| compound | space group | case | functional | result |
|---|---|---|---|---|
| Sc₂GaAlO₆ | R3 | - | SevenNet-0 (machine-learned potential) | formation energy -3.0 eV per atom |
| Cu₃Ag₃Sn₂ | P4mm | at 10 GPa | LAK | density of states within about 0.2 eV of the Fermi level 0.272 states/eV per atom |
| ordered Zr₀.₂₅Ti₀.₇₅Si | Pmm2 | - | DFT-LDA | density of states within about 0.2 eV of the Fermi level 0.495 states/eV per atom |
| Sr4ZrTi3O12 | Pmmm | - | DFT (r2SCAN) | mean electron effective mass 0.67 electron masses |
| Zr₂NbWC₄ | C2/m | +1.2% uniaxial strain along [100] | DFT (r2SCAN) | longest distance from Zr to its first shell of neighbours 2.337 Å; mean transverse strain -0.280 % |
| MgCd2O3 | P3m1 | - | r²SCANh | calculated smallest direct gap 1.381 eV |
| Hf₃ReS₄Se₄ | P3m1 | at 4 GPa | DFT-LDA | density of states within about 0.4 eV of the Fermi level 0.356 states/eV per atom; largest spin moment on one atom 0.000 μB |
| In₂GaAlAs₄ | Pmm2 | +1.2% biaxial strain in the (010) plane | CHGNet 0.3.0 (machine-learned potential) | volume 27 Å³ per atom |